vacuum-separated HfO$_2$ ($\bar{1}$11) slab containing 6 cation layers and constructed from the monoclinic structure (space group P21/c), 2 H$_2$O per face per 44 Å² cell, with 2 Y substituting Hf and 1 O vacancy in the same cell, dopants in cation layer 2 | LDA on r²SCAN+rVV10 geometries (remark: the same calculation in r2SCAN+rVV10 missed its lab check) | E$_{seg}$ (vs. film center, negative = favorable): -0.206 eV per Y
vacuum-separated Hf$_{0.5}$Zr$_{0.5}$O$_2$ (001) slab containing 6 cation planes and constructed from the non-centrosymmetric orthorhombic structure (space group Pca2_1), polar axis c, Hf and Zr in alternate planes, 1×2 cell, with 2 × (OH⁻ added on the positive face and H⁺ added on the negative face), doped with 1 Y for Hf and 1 interstitial H per 53 Å² cell, dopants in the outermost cation layer at the polarization's negative face | one-shot HSE06 on r²SCAN+rVV10 orbitals and geometries (remark: the same calculation in r2SCAN+rVV10 missed its lab check) | E$_{seg}$ (vs. film center, negative = favorable): -1.610 eV per Y
free-standing (001) slab of antipolar orthorhombic (Pbca) ZrO$_2$ with 6 cation layers, indexed to lattice parameters 10.1, 5.3 and 5.1 Å, clean slab, each 53 Å² surface cell containing 1 O vacancy and 2 Y on second-cation-layer Zr sites | one-shot HSE06 on r²SCAN+rVV10 orbitals and geometries (remark: the same calculation in r2SCAN+rVV10 missed its lab check; the doped film is only metastable with the dopants in the middle; includes a rearrangement of a face with the dopants in the middle) | E$_{seg}$ (vs. film center, negative = favorable): -0.496 eV per Y